First-principles data

Q: What does r2SCAN give for CaRhSb2 (space group P4/nmm)?
A: The plasma frequency is 5.24 eV, the rms Fermi velocity is 7.12 ×10⁵ m/s, the resistivity times mean free path is 15.1 ×10⁻¹⁶ Ω m², the lowest plasma frequency is 1.44 eV, the highest plasma frequency is 6.33 eV and the resistivity times mean free path along best axis is 10.5 ×10⁻¹⁶ Ω m².

Task: estimate the r2SCAN result for SrFeIrP2 (space group I-4m2).
Answer: plasma frequency 2.21 eV, rms Fermi velocity 2.10 ×10⁵ m/s, resistivity times mean free path 23.7 ×10⁻¹⁶ Ω m², lowest plasma frequency 2.02 eV, highest plasma frequency 2.29 eV and resistivity times mean free path along best axis 22.1 ×10⁻¹⁶ Ω m²

Task: estimate the r2SCAN result for Zr3Ir2Sn3 (space group P-62m).
Answer: plasma frequency 3.62 eV, rms Fermi velocity 4.19 ×10⁵ m/s, resistivity times mean free path 17.0 ×10⁻¹⁶ Ω m², lowest plasma frequency 3.59 eV, highest plasma frequency 3.69 eV and resistivity times mean free path along best axis 16.6 ×10⁻¹⁶ Ω m²

Q: What does r2SCAN give for Ir4Au2B3 (space group Amm2)?
A: The plasma frequency is 5.26 eV, the rms Fermi velocity is 6.55 ×10⁵ m/s, the resistivity times mean free path is 12.1 ×10⁻¹⁶ Ω m², the lowest plasma frequency is 2.70 eV, the highest plasma frequency is 6.28 eV and the resistivity times mean free path along best axis is 8.63 ×10⁻¹⁶ Ω m².

Task: estimate the r2SCAN result for Ag6Sn5 (space group C2/c).
Answer: plasma frequency 5.22 eV, rms Fermi velocity 8.06 ×10⁵ m/s, resistivity times mean free path 15.4 ×10⁻¹⁶ Ω m², lowest plasma frequency 4.98 eV, highest plasma frequency 5.64 eV and resistivity times mean free path along best axis 13.7 ×10⁻¹⁶ Ω m²

Task: estimate the r2SCAN result for Nb2Cr4Zn3C3 (space group C2/c).
Answer: plasma frequency 1.15 eV, rms Fermi velocity 1.67 ×10⁵ m/s, resistivity times mean free path 67.8 ×10⁻¹⁶ Ω m², lowest plasma frequency 0.92 eV, highest plasma frequency 1.27 eV and resistivity times mean free path along best axis 56.7 ×10⁻¹⁶ Ω m²

Task: estimate the r2SCAN result for YSn (space group Cmcm).
Answer: plasma frequency 3.66 eV, rms Fermi velocity 5.11 ×10⁵ m/s, resistivity times mean free path 20.1 ×10⁻¹⁶ Ω m², lowest plasma frequency 2.20 eV, highest plasma frequency 5.20 eV and resistivity times mean free path along best axis 9.76 ×10⁻¹⁶ Ω m²

Q: What does r2SCAN+rVV10 give for Nb2NiSe2S4 (space group C2/m)?
A: The plasma frequency is 2.28 eV, the rms Fermi velocity is 5.12 ×10⁵ m/s, the resistivity times mean free path is 50.4 ×10⁻¹⁶ Ω m², the lowest plasma frequency is 0.34 eV, the highest plasma frequency is 3.79 eV and the resistivity times mean free path along best axis is 18.6 ×10⁻¹⁶ Ω m².

Q: What does r2SCAN give for ordered Mg0.75Zn0.25In3 (space group P4/mmm)?
A: The plasma frequency is 7.84 eV, the rms Fermi velocity is 12.9 ×10⁵ m/s, the resistivity times mean free path is 10.8 ×10⁻¹⁶ Ω m², the lowest plasma frequency is 7.17 eV, the highest plasma frequency is 8.15 eV and the resistivity times mean free path along best axis is 10.1 ×10⁻¹⁶ Ω m².

Q: What does r2SCAN give for Ni2CoS4 (space group Imma)?
A: The plasma frequency is 3.01 eV, the rms Fermi velocity is 3.34 ×10⁵ m/s, the resistivity times mean free path is 19.3 ×10⁻¹⁶ Ω m², the lowest plasma frequency is 2.95 eV, the highest plasma frequency is 3.05 eV and the resistivity times mean free path along best axis is 18.2 ×10⁻¹⁶ Ω m².

Q: What does r2SCAN give for BaCa2Al9 (space group R-3m)?
A: The plasma frequency is 3.95 eV, the rms Fermi velocity is 5.20 ×10⁵ m/s, the resistivity times mean free path is 17.9 ×10⁻¹⁶ Ω m², the lowest plasma frequency is 3.86 eV, the highest plasma frequency is 4.12 eV and the resistivity times mean free path along best axis is 16.5 ×10⁻¹⁶ Ω m².

Task: estimate the r2SCAN result for ScTiCu4Ga2 (space group P4/mmm).
Answer: plasma frequency 4.24 eV, rms Fermi velocity 6.24 ×10⁵ m/s, resistivity times mean free path 17.5 ×10⁻¹⁶ Ω m², lowest plasma frequency 4.17 eV, highest plasma frequency 4.37 eV and resistivity times mean free path along best axis 17.3 ×10⁻¹⁶ Ω m²